transition-state theory on HSE06-D3(BJ)//r²SCAN+rVV10 with a ωB97M-V cluster correction run on hydroxylated α-cristobalite SiO₂(101) (4.9 OH/nm², single silanols), etch step (*O)2SiF2 + HCl(g) + NH3(g) → (*O)SiClF2 + *OH + NH3(g) (HCl breaking the Si-O back bond, with NH3 as the proton's relay; once the site has reacted with 1 HF), A_cell = 1.63 nm² (remark: r2SCAN+rVV10 missed its lab check on barriers; a higher saddle may lie on the way; a proton is already shared or passed in the adsorbed state; the products lie above the transition state; the saddle covers only a later part of the step) finished: log10 of the rate constant in s⁻¹ for reaction from the adsorbed state at 25 °C = -10.5, log10 of the rate constant in s⁻¹ for reaction from the adsorbed state at 250 °C = -0.6, log10 of the rate constant in s⁻¹ for reaction from the adsorbed state at 600 °C = 4.7
transition-state theory on rev-vdW-DF2//r²SCAN+rVV10 run on Si(100)-(2×1), with one H on each dimer atom, etch step (*Si)2(*SiH)SiF + HF(g) + H2O(g) → (*Si)(*SiH)SiF2 + *SiH + H2O(g) (HF breaking the Si-Si back bond, with H2O as the proton's relay; doped with P; P in place of a subsurface Si, two bonds from the site), 1.18 nm² cell (remark: r2SCAN+rVV10 missed its lab check on barriers; a state is metallic, and so sensitive to the k-mesh; for very heavy doping, and the dopant's effect is uncertain by about 0.1 eV) finished: log10 of the rate constant in s⁻¹ for reaction from the adsorbed state at 25 °C = -5.8, log10 of the rate constant in s⁻¹ for reaction from the adsorbed state at 250 °C = 1.8, log10 of the rate constant in s⁻¹ for reaction from the adsorbed state at 600 °C = 5.9
transition-state theory on HSE06-D3(BJ)//r²SCAN+rVV10 run on β-Si₃N₄(0001) with surface group densities of 6.0 nm⁻² for NH₂ and 6.0 nm⁻² for NH, etch step (*N)2(*NH)Si(SH) + HCl(g) → (*N)2(*NH)SiCl + H2S(g) (HCl replacing SH), A_cell = 1.50 nm² (remark: r2SCAN+rVV10 missed its lab check on barriers; a higher saddle may lie on the way; a lower path may exist; a proton is already shared or passed in the adsorbed state; the saddle may be that of another motion) finished: log10 of the rate constant in s⁻¹ for reaction from the adsorbed state at 25 °C = -23.8, log10 of the rate constant in s⁻¹ for reaction from the adsorbed state at 250 °C = -7.5, log10 of the rate constant in s⁻¹ for reaction from the adsorbed state at 600 °C = 1.3
transition-state theory on rev-vdW-DF2//r²SCAN+rVV10 run on Ge(111) surface with each topmost Ge atom bonded to one H atom, etch step (*Ge)GeH(OH)2 + HF(g) + H2O(g) → *GeH + GeHF(OH)2(g) + H2O(g) (HF breaking the last Ge-Ge back bond, with H2O as the proton's relay), A_cell = 1.25 nm² (remark: r2SCAN+rVV10 missed its lab check on barriers) finished: log10 of the rate constant in s⁻¹ for reaction from the adsorbed state at 25 °C = -13.9, log10 of the rate constant in s⁻¹ for reaction from the adsorbed state at 250 °C = -2.3, log10 of the rate constant in s⁻¹ for reaction from the adsorbed state at 600 °C = 3.8